Formula	Space group	Case	Theory	Remark	Result
ordered Mg0.2Zn0.8S0.6Se0.4	#160	-	AM05	-	hole effective mass m_h* harmonically averaged over directions 0.401 m_e
ZrSiC2	#186	-	PET-OMAD-S (machine-learned potential)	-	polycrystalline shear modulus in the Voigt-Reuss-Hill approximation 56.21 GPa; Young's modulus (Voigt–Reuss–Hill average) 151.0 GPa; elastic stiffness constant C11 260.1 GPa; elastic stiffness constant C12 99.39 GPa; elastic stiffness constant C13 103.8 GPa; elastic stiffness constant C33 312.4 GPa
Al2PAs	R-3m	+1% biaxial strain in the (0001) plane	revPBE	-	calculated E_gap 0.00 eV
Ba2SnNbO6	P4/mmm	-	DFT (PBE)	doubtful	N(E) within ~0.2 eV of E_F 0.102 states/eV per atom